DFT results

Crystal & Space group & System & Functional & Mean nearest-neighbour distance [angstrom] & Mean Pb-site bond distance (CN = 12) [angstrom] \\
\hline
Ni5PbAs & P4/mmm & on the lattice of Ni5GeAs & DFT (r2SCAN) & 2.339 & 2.579 \\